Simulation summary

- CrNi8Ge8Te7O48 (P312, no. 149): r2SCAN+U bulk elastic modulus 160 GPa
- Al2GeO5 (C2/c, no. 15): HSEsol computed direct gap E_g^dir 6.45 eV, computed band gap including spin-orbit coupling 6.43 eV, calculated density 4.86 g/cm^3, energy relative to the most stable decomposition products 20 meV per atom
- L10 HgPt: r2SCAN-L heat of formation 0.0 eV atom⁻¹
- V4HfO6 (Pnma, no. 62): r2SCAN+U calculated density 6.64 g/cm^3, energy relative to the most stable decomposition products 53 meV per atom
- Lu2O2Te (P2_1/m, no. 11): GGA-PBEsol heat of formation -2.9 eV atom⁻¹
- In2Tl2AuPt3BaK (Pm, no. 6): GGA-PBEsol computed electronic band gap 0.0 eV
- Ta4Bi5AgO18 (Cm, no. 8): HSE volume per atom 14 A^3/atom
- CoNi4Te8 (P-3m1, no. 164): r²SCAN volume per atom 22 A^3/atom
- CoKO2 (P4/nmm, no. 129): r²SCAN heat of formation -1.5 eV atom⁻¹
- Mo7Ta2S2 (I4/mmm, no. 139): r2SCAN+rVV10 exfoliation energy 40.3 meV/Å², exfoliation energy excluding the vdW contribution 10.5 meV/Å²
- Co3Fe3B2Sb (P4_2/mcm, no. 132): GGA-PBEsol volume per atom 11 A^3/atom
- ScNa3Ge2Se6 (C2, no. 5): HSE computed direct gap E_g^dir 2.84 eV, computed band gap including spin-orbit coupling 2.73 eV
- Al2GaGeSiAs3(10-17) (R3m, no. 160): r²SCAN (remark: may be polar) surface energy σ 1.1 J/m^2
- Li4TeO5 (P-1, no. 2): r²SCAN heat of formation -1.9 eV atom⁻¹
- ScGe2 (Fddd), dilute Ga solute: r²SCAN dilute heat of solution of Ga 0.04 eV, E_sol(Ga) at the solubility limit 0.13 eV, Ga-induced volume change per dopant atom 1.6 Å^3, ΔH_sol(saturation) − ΔH_sol(elemental reference) 0.09 eV
- Mo3W5V4O34 (P1, no. 1): r2SCAN+rVV10 magnetization M 0.0 μ_B/atom
- Hf8TiGe15O48 (P1), no spin: r²SCAN heat of formation -2.5 eV atom⁻¹
- Al8Rh10CsTe2 (Amm2, no. 38): r²SCAN heat of formation -1.0 eV atom⁻¹
- Zn4CaS5 (P2_13, no. 198): r2SCAN+rVV10 volume per atom 20 A^3/atom
- Sn3AgSr (I4mm, no. 107): r²SCAN rigidity modulus 10 GPa, Young's modulus of elasticity 27 GPa
- VTl3O4 (P6_3, no. 173): r2SCAN+rVV10 calculated density 7.74 g/cm^3, energy relative to the most stable decomposition products -33 meV per atom, E_coh 4.60 eV atom⁻¹
- GaCd5Cu2S8 (P-42m, no. 111): r²SCAN bulk elastic modulus 66 GPa
- Cd3SiO5(001) (P4/nmm, no. 129): r²SCAN surface energy σ 1.2 J/m^2
- Ir16CuY7O48 (P31m, no. 157): r²SCAN (remark: the magnetic order is undecided) magnetization M 0.0 μ_B/atom